First-principles data

Calculations on a neutral Mg vacancy in Mg2SiO4 (Fd-3m) (28-atom cell) with DFT-PBEsol yield a mean outward shift of the defect site's first shell of neighbours of 0.091 Å and a largest shift of a host atom of 0.137 Å.